{"formula": "α-cristobalite SiO₂(101) with single silanols (one OH per surface Si) at 4.9 per nm²", "case": "reaction O-H* + RuCp2 → O-Ru(C5H5)* + CpH (first ligand exchange), 1.63 nm² cell", "xc": "ωB97M-V//r2SCAN+rVV10", "remark": "not checked against measurements", "E_ads before reaction (negative = bound) [eV]": -0.87, "reaction energy ΔE, separated reactants → separated products [eV]": 2.25, "E_rxn at the most stable site found (separated products vs. separated reactants) [eV]": 1.91, "reaction energy to the adsorbed product state, referenced to the separated reactants, before desorption [eV]": 0.61, "ΔE_des of the gaseous product [eV]": 1.64}
{"formula": "H-terminated Si(001)-(2×1) with rebonded SB steps", "case": "reaction SiHCl3(g) + H* → SiHCl2* + HCl(g) (exchange with a surface group; the two bonds swap partners) at a surface Si atom that is rebonded to a step, 4.73 nm² cell", "xc": "ωB97M-V//r2SCAN+rVV10", "remark": "not checked against measurements", "E_ads before reaction (negative = bound) [eV]": -0.45, "reaction energy ΔE, separated reactants → separated products [eV]": 0.49, "reaction energy to the adsorbed product state, referenced to the separated reactants, before desorption [eV]": 0.24, "ΔE_des of the gaseous product [eV]": 0.25}